{"formula": "In2AuCa", "sg": "Cmcm", "xc": "r²SCAN", "heat of formation [eV/atom]": -0.64}
{"formula": "AuNiPd2", "sg": "P4/mmm", "case": "(110) facet, 3.9 Å thin film", "xc": "MACE-MPA-0 (machine-learned potential)", "surface energy γ [J/m2]": 1.41}
{"formula": "BiNiAu", "sg": "F-43m", "case": "Al_Ni defect, 1 of 8 replaced", "xc": "BLYP", "remark": "doubtful: it includes the strain energy of another functional's geometry", "energy of substitution [eV]": -0.70}
{"formula": "InCu2Mn", "sg": "Fm-3m", "case": "(110) facet, 8.6 Å thin film", "xc": "AM05", "DOS within ~0.2 eV of E_F [states/eV per atom]": 0.479, "max. atomic spin moment m_s [Bohr magnetons]": 4.014}
{"formula": "AlHg2AgS4", "sg": "Ama2", "xc": "PET-OMat-S (machine-learned potential)", "Hill shear modulus [GPa]": 10.68, "Hill-averaged Young's modulus [GPa]": 29.62, "highest phonon frequency at q = 0 for the cell used in the calculation [cm^-1]": 395.6, "Poisson's ratio ν_H in the Hill approximation": 0.387, "polycrystalline longitudinal sound velocity [km/s]": 3.211, "polycrystalline shear wave velocity [km/s]": 1.377}
{"formula": "Pt14VTa", "sg": "P4/mmm", "case": "Va_Pt^{0} defect (site 2 of 5), cell size N_atoms = 32", "xc": "r2SCAN+D3(BJ)", "DOS within ~0.4 eV of E_F [states/eV per atom]": 0.910}
{"formula": "PdAgO2", "sg": "C2/m", "case": "(100) surface, 17.2 Å film", "xc": "WC", "ionization energy [eV]": 4.03}
{"formula": "InAu2Zr2", "sg": "P4_2/mnm", "xc": "MACE-MPA-0 (machine-learned potential)", "V/N [Å³ per atom]": 20.9}
{"formula": "Ag4Sn", "sg": "I4/m", "case": "(101) surface, 10.6 Å film", "xc": "LDA", "WF [eV]": 4.57}
{"formula": "Sn3WS4Se4", "sg": "R3m", "case": "P_S defect (next to 3 Sn), 1 of 8 replaced", "xc": "LDA+SOC", "energy of substitution [eV]": 1.55}
{"formula": "SnZnAgZr", "sg": "Pmmm", "case": "Vac_Zr^{0} defect, cell size N_atoms = 32", "xc": "BEEF-vdW", "DOS within ~0.4 eV of E_F [states/eV per atom]": 0.449}
{"formula": "Ti2FePtSb2", "sg": "I-42d", "case": "(110) surface, 6.4 Å film", "xc": "HSE06", "ionization energy [eV]": 4.68}
{"formula": "GaV3C2", "sg": "P6_3/mmc", "xc": "OFR2", "DOS within ~0.4 eV of E_F [states/eV per atom]": 0.553}
{"formula": "Y4AlSe2", "sg": "Cmcm", "case": "(010) surface, 13.2 Å film", "xc": "r2SCAN+SOC", "remark": "doubtful: it includes the strain energy of another functional's geometry", "surface energy γ [J/m2]": 1.01}
{"formula": "ordered ZnS0.75Te0.25", "sg": "Cm", "case": "As_S defect (site 5 of 6), 1 of 12 replaced", "xc": "PBEsol", "energy of substitution [eV]": 1.90}
{"formula": "bridgmanite (MgSiO3)", "case": "Hf_Mg defect, 1 of 8 replaced", "xc": "r²SCAN", "remark": "doubtful: the moment doesn't fit the electron count, so bands are partly filled on this k-mesh", "net spin magnetic moment per cell [Bohr magnetons]": 1.407, "max. atomic spin moment m_s [Bohr magnetons]": 0.671}
{"formula": "YLaO3", "sg": "P6/mmm", "case": "(10-11) facet, 16.2 Å thin film", "xc": "HSE06", "calculated minimum vertical band gap [eV]": 3.413}
{"formula": "NiCoMo4W4", "sg": "P1", "xc": "EAM (force field)", "Hill shear modulus [GPa]": 106.8, "Hill-averaged Young's modulus [GPa]": 278.7, "highest phonon frequency at q = 0 for the cell used in the calculation [cm^-1]": 266.6, "energy of mixing ΔE_mix (reference states: W2Mo2Co and W2Mo2Ni, both in space group Cm) [meV/atom]": 0.034, "Poisson's ratio ν_H in the Hill approximation": 0.305, "polycrystalline longitudinal sound velocity [km/s]": 5.315}
{"formula": "C54 TiSi2", "sg": "Fddd", "xc": "HSE12", "DOS within ~0.4 eV of E_F [states/eV per atom]": 0.251}
{"formula": "Sr3InO", "sg": "Pm-3m", "case": "neutral O vacancy, 40-atom cell", "xc": "r2SCAN+D4", "DOS within ~0.4 eV of E_F [states/eV per atom]": 0.662}
{"formula": "ordered ZnS0.4Se0.2Te0.4", "sg": "R3m", "case": "(11-20) facet, 6.0 Å thin film", "xc": "HSE06", "calculated minimum vertical band gap [eV]": 2.987}
{"formula": "MoTiSe4", "case": "As_Se defect (next to 1 Mo and 2 Ti) in a sheet, doped with 12.5% arsenic", "xc": "v2-sregTM", "remark": "doubtful", "WF [eV]": 5.56}
{"formula": "HfTiCu", "sg": "P4/mmm", "case": "(101) surface, 11.7 Å film", "xc": "r²SCAN", "DOS within ~0.2 eV of E_F [states/eV per atom]": 0.774}
{"formula": "CrNbP", "sg": "P-62m", "xc": "PBEsol", "polycrystalline shear wave velocity [km/s]": 3.897, "Debye temperature (elastic) [K]": 550.8}